Simulation summary

ThZn₃Ga (I4mm) | DFT-r2SCAN | ε2^inter(3 eV): 16 | ε2^inter(5 eV): 12